{"formula": "SnMnZr", "sg": "No. 194", "xc": "r²SCAN", "average Bader charge of Zr [e]": 1.08, "average Bader charge of Mn [e]": 0.04, "average Bader charge of Sn [e]": -1.12}
{"formula": "AuCsSe", "sg": "No. 63", "xc": "r2SCAN+rVV10", "average Bader charge of Cs [e]": 0.80, "average Bader charge of Au [e]": -0.17, "average Bader charge of Se [e]": -0.63}
{"formula": "CdI2-type GeI2", "sg": "P-3m1", "xc": "r2SCAN+rVV10", "average Bader charge of Ge [e]": 0.75, "average Bader charge of I [e]": -0.37}
{"formula": "RhNi₂Fe₃", "sg": "No. 65", "xc": "r²SCAN", "average Bader charge of Fe [e]": 0.42, "average Bader charge of Ni [e]": -0.31, "average Bader charge of Rh [e]": -0.65}
{"formula": "BaNb4O11", "sg": "P6322", "xc": "r²SCAN", "average Bader charge of Ba [e]": 1.63, "average Bader charge of Nb [e]": 2.90, "average Bader charge of O [e]": -1.20}
{"formula": "Pd₃TiSc₂", "sg": "No. 65", "xc": "r²SCAN", "average Bader charge of Sc [e]": 1.58, "average Bader charge of Ti [e]": 1.49, "average Bader charge of Pd [e]": -1.55}
{"formula": "Mn₆MgSiO₁₂", "sg": "No. 142", "xc": "r2SCAN+U", "average Bader charge of Mg [e]": 1.77, "average Bader charge of Mn [e]": 1.85, "average Bader charge of Si [e]": 3.32, "average Bader charge of O [e]": -1.35}
{"formula": "MnAgZn2", "sg": "P4/mmm", "xc": "r²SCAN", "average Bader charge of Mn [e]": 0.41, "average Bader charge of Ag [e]": -0.25, "average Bader charge of Zn [e]": -0.08}